crystal	symmetry	method	volume [A^3/atom]
RhCo2NiAg2	#1	r2SCAN	13.6